compound	method	heat of formation [eV atom⁻¹]	measured
t-aluminum fluoride	DFT (r2SCAN)	-3.8	AlF3 (hexagonal, R-3c): formation enthalpy = -1510.4 kJ/mol (298 K)